DFT (r2SCAN) predicts that Ni substituting for Al in InAl3As4 in P-43m (alloy with ordered site occupancies) has a distance from the Ni atom to its nearest neighbour, As (charge 0) of 2.37 Å, a displacement of the Ni atom from the lattice site (charge 0) of 0.01 Å, a distance from the Ni atom to its nearest neighbour, As (charge -1) of 2.37 Å, a displacement of the Ni atom from the lattice site (charge -1) of 0.12 Å, a distance from the Ni atom to its nearest neighbour, As (charge -2) of 2.35 Å and a displacement of the Ni atom from the lattice site (charge -2) of 0.01 Å.